Compound  Case  Theory  Remark  Leaving-group distance d(Hf–O_lg) at the attacked Hf [Å]  Interatomic distance from the attacked Hf center to the attacking H of the reacting molecule [Å]  Distance between the attacking H of the molecule and the transferred H [Å]  Leaving O–transferred H separation [Å]
amorphous HfAl2O5  reaction Hf-O + H2 → Hf-H + H-O of one molecule with one Hf-O bond, at one 2.11 Å bond picked as typical, with the attacked Hf bonded to 7 O, and the leaving O to 2 Al and 1 Hf at angles of 100° and 101° to the bond, with the molecule beside it, before it reacts  r2SCAN+rVV10  a learned potential made the glass; other bonds change too  2.12  3.37  0.75  2.71